Simulation summary

MnNa2Cl4 [Pbam], T/K = 300 / r²SCAN+U / phonon frequency at 50% of cumulative κ_lat (grain size 100 nm) 56 cm^-1 / phonon frequency at 90% of cumulative κ_lat (grain size 100 nm) 172 cm^-1
orthorhombic SiP [Cmc21], T/K = 600 / r²SCAN+rVV10 / phonon frequency at 50% of cumulative κ_lat (grain size 100 nm) 107 cm^-1 / phonon frequency at 90% of cumulative κ_lat (grain size 100 nm) 206 cm^-1
Pt2KS3 [R-3m], T/K = 300 / r2SCAN / phonon frequency at 50% of cumulative κ_lat (grain size 100 nm) 47 cm^-1 / phonon frequency at 90% of cumulative κ_lat (grain size 100 nm) 171 cm^-1
nadorite (PbSbO2Cl), T/K = 300 / r2SCAN / phonon frequency at 50% of cumulative κ_lat (grain size 100 nm) 58 cm^-1 / phonon frequency at 90% of cumulative κ_lat (grain size 100 nm) 366 cm^-1
VCu2AgSe4 [P-42m], T/K = 600 / r2SCAN / phonon frequency at 50% of cumulative κ_lat (grain size 100 nm) 31 cm^-1 / phonon frequency at 90% of cumulative κ_lat (grain size 100 nm) 68 cm^-1
InGeSe3 [P-31m], T/K = 600 / r²SCAN+rVV10 / phonon frequency at 50% of cumulative κ_lat (grain size 100 nm) 41 cm^-1 / phonon frequency at 90% of cumulative κ_lat (grain size 100 nm) 82 cm^-1
In3AsTe3 [Cm], T/K = 300 / r²SCAN+rVV10 / phonon frequency at 50% of cumulative κ_lat (grain size 100 nm) 39 cm^-1 / phonon frequency at 90% of cumulative κ_lat (grain size 100 nm) 64 cm^-1
AlMnY3S7 [P63], T/K = 300 / r2SCAN / phonon frequency at 50% of cumulative κ_lat (grain size 100 nm) 49 cm^-1 / phonon frequency at 90% of cumulative κ_lat (grain size 100 nm) 128 cm^-1
MgCoSiO4 [Pnma], at 600 K / r²SCAN+U / phonon frequency at 50% of cumulative κ_lat (grain size 100 nm) 101 cm^-1 / phonon frequency at 90% of cumulative κ_lat (grain size 100 nm) 321 cm^-1
MgMn5O8 [I-4m2], at 600 K / r²SCAN+U / phonon frequency at 50% of cumulative κ_lat (grain size 100 nm) 91 cm^-1 / phonon frequency at 90% of cumulative κ_lat (grain size 100 nm) 376 cm^-1
Al2Te5 [I4/m], T/K = 300 / r²SCAN+rVV10 / phonon frequency at 50% of cumulative κ_lat (grain size 100 nm) 43 cm^-1 / phonon frequency at 90% of cumulative κ_lat (grain size 100 nm) 121 cm^-1
HfNd2S5 [Pnma], T/K = 600 / r2SCAN / phonon frequency at 50% of cumulative κ_lat (grain size 100 nm) 51 cm^-1 / phonon frequency at 90% of cumulative κ_lat (grain size 100 nm) 128 cm^-1
CuZn2P2O8 [P-1], T/K = 600 / r2SCAN / phonon frequency at 50% of cumulative κ_lat (grain size 100 nm) 75 cm^-1 / phonon frequency at 90% of cumulative κ_lat (grain size 100 nm) 220 cm^-1
TiBi2O5 [Cmc21], T/K = 300 / r2SCAN / phonon frequency at 50% of cumulative κ_lat (grain size 100 nm) 53 cm^-1 / phonon frequency at 90% of cumulative κ_lat (grain size 100 nm) 533 cm^-1
Mg5NiO6 [C2/m], at 600 K / r²SCAN+U / phonon frequency at 50% of cumulative κ_lat (grain size 100 nm) 167 cm^-1 / phonon frequency at 90% of cumulative κ_lat (grain size 100 nm) 430 cm^-1
FeKSe2 [C2/c], T/K = 300 / r²SCAN+rVV10 / phonon frequency at 50% of cumulative κ_lat (grain size 100 nm) 48 cm^-1 / phonon frequency at 90% of cumulative κ_lat (grain size 100 nm) 255 cm^-1
ScMnY2S6 [P21/c], T/K = 600 / r2SCAN / phonon frequency at 50% of cumulative κ_lat (grain size 100 nm) 61 cm^-1 / phonon frequency at 90% of cumulative κ_lat (grain size 100 nm) 223 cm^-1
Mn3Cs4Cl10 [I4/mmm], T/K = 300 / r²SCAN+U+rVV10 / phonon frequency at 50% of cumulative κ_lat (grain size 100 nm) 45 cm^-1 / phonon frequency at 90% of cumulative κ_lat (grain size 100 nm) 171 cm^-1
ReSm2O5 [P4/n], T/K = 300 / r2SCAN / phonon frequency at 50% of cumulative κ_lat (grain size 100 nm) 58 cm^-1 / phonon frequency at 90% of cumulative κ_lat (grain size 100 nm) 348 cm^-1
LaCaAsSe [R3m], T/K = 300 / r²SCAN+rVV10 / phonon frequency at 50% of cumulative κ_lat (grain size 100 nm) 75 cm^-1 / phonon frequency at 90% of cumulative κ_lat (grain size 100 nm) 145 cm^-1
LaAs2P [Pm], T/K = 600 / r2SCAN / phonon frequency at 50% of cumulative κ_lat (grain size 100 nm) 68 cm^-1 / phonon frequency at 90% of cumulative κ_lat (grain size 100 nm) 132 cm^-1
SnZnAsP [R3m], T/K = 300 / r2SCAN / phonon frequency at 50% of cumulative κ_lat (grain size 100 nm) 65 cm^-1 / phonon frequency at 90% of cumulative κ_lat (grain size 100 nm) 105 cm^-1
OsSbSe [P21/c], T/K = 300 / r2SCAN / phonon frequency at 50% of cumulative κ_lat (grain size 100 nm) 90 cm^-1 / phonon frequency at 90% of cumulative κ_lat (grain size 100 nm) 155 cm^-1
CrAlNiO4 [P4122], T/K = 600 / r²SCAN+U / phonon frequency at 50% of cumulative κ_lat (grain size 100 nm) 116 cm^-1 / phonon frequency at 90% of cumulative κ_lat (grain size 100 nm) 265 cm^-1
CaGeSiO5 [C2/c], T/K = 300 / r2SCAN / phonon frequency at 50% of cumulative κ_lat (grain size 100 nm) 109 cm^-1 / phonon frequency at 90% of cumulative κ_lat (grain size 100 nm) 320 cm^-1
ErSeO3Cl [Pnma], T/K = 600 / r2SCAN / phonon frequency at 50% of cumulative κ_lat (grain size 100 nm) 47 cm^-1 / phonon frequency at 90% of cumulative κ_lat (grain size 100 nm) 203 cm^-1
K2PtC2 [P-3m1], at 600 K / r2SCAN / phonon frequency at 50% of cumulative κ_lat (grain size 100 nm) 68 cm^-1 / phonon frequency at 90% of cumulative κ_lat (grain size 100 nm) 457 cm^-1
hexagonal Pr2O3, T/K = 300 / r2SCAN / phonon frequency at 50% of cumulative κ_lat (grain size 100 nm) 90 cm^-1 / phonon frequency at 90% of cumulative κ_lat (grain size 100 nm) 341 cm^-1
Cr2MnSe6 [C2/m], T/K = 600 / r²SCAN+rVV10 / phonon frequency at 50% of cumulative κ_lat (grain size 100 nm) 55 cm^-1 / phonon frequency at 90% of cumulative κ_lat (grain size 100 nm) 100 cm^-1
MgSrBaAsP [Cmc21], T/K = 300 / r²SCAN+rVV10 / phonon frequency at 50% of cumulative κ_lat (grain size 100 nm) 54 cm^-1 / phonon frequency at 90% of cumulative κ_lat (grain size 100 nm) 175 cm^-1
Mn2ZnMgO6 [R3], T/K = 600 / r²SCAN+U / phonon frequency at 50% of cumulative κ_lat (grain size 100 nm) 93 cm^-1 / phonon frequency at 90% of cumulative κ_lat (grain size 100 nm) 303 cm^-1
La3MoO6 [R-3], at 600 K / r²SCAN+U / phonon frequency at 50% of cumulative κ_lat (grain size 100 nm) 53 cm^-1 / phonon frequency at 90% of cumulative κ_lat (grain size 100 nm) 148 cm^-1